Calculated properties

According to DFT-PBE, Heusler Ag₂InLi has a density of states within about 0.4 eV of the Fermi level of 0.287 states/eV per atom.

At the DFT-PBE level, Nb replacing W (Nb_W) in O₆ReW (P4/mmm) (1 in 4) (remark: doubtful) shows a density of states within about 0.4 eV of the Fermi level of 0.153 states/eV per atom.

At the DFT-PBEsol level, a two-dimensional (2D) nanosheet of S₄SeSn₂Te₃Zr₂ shows a density of states within about 0.4 eV of the Fermi level of 0.289 states/eV per atom and an energy of mixing from ZrSnS2Se2 and ZrSnS2Te2 as such sheets of 0.830 meV/atom.

According to vdW-DF-C09, GeSiTi (Fdd2) has a density of states within about 0.4 eV of the Fermi level of 0.359 states/eV per atom.

At the DFT-PBEsol level, MoSi₈Ta₂Ti (Pmm2) shows a density of states within about 0.4 eV of the Fermi level of 0.453 states/eV per atom.

At the DFT (LDA) level, a sheet of Sn2GeTe4Se2 shows a density of states within about 0.4 eV of the Fermi level of 0.477 states/eV per atom and an energy of mixing from Sn2GeSe6 and Sn2GeTe6 as such sheets of 4.486 meV/atom.

At the DFT (r2SCAN) level, NbO₈TaV₂ (Pmm2) shows a density of states within about 0.4 eV of the Fermi level of 0.169 states/eV per atom, a spin polarisation near the Fermi level of 85.25 % and a largest spin moment on one atom of 1.689 μB.

At the rSCAN level, Al replacing Hg (Al_Hg) (site 2 of 2) in Hg₂Li₃Mg₃ (P-6m2) (1 in 6) (remark: doubtful) shows a density of states within about 0.4 eV of the Fermi level of 0.316 states/eV per atom.

At the RPBE level, Nb substituting for Mo in Ti3MoSi4 (Pmmm) (under -1.5% of biaxial strain in the (010) plane (on the ordered crystal's own axes), 1 in 4) shows a density of states within about 0.4 eV of the Fermi level of 0.595 states/eV per atom.

At the DFT-PBE level, Zn replacing Al (Zn_Al) (next to 5 Al and 6 Cu) in AlCu (P-1) (1 in 15) shows a density of states within about 0.4 eV of the Fermi level of 0.203 states/eV per atom.

At the DFT (LDA) level, CoMnNi₃Pt₃ (P-4m2) shows a density of states within about 0.4 eV of the Fermi level of 1.353 states/eV per atom, a spin polarisation near the Fermi level of 42.18 % and a largest spin moment on one atom of 2.829 μB.

At the DFT-PBEsol level, SnWO4 (I41md) shows a density of states within about 0.4 eV of the Fermi level of 0.421 states/eV per atom and a highest zone-centre vibration of the computed cell of 707.4 cm⁻¹.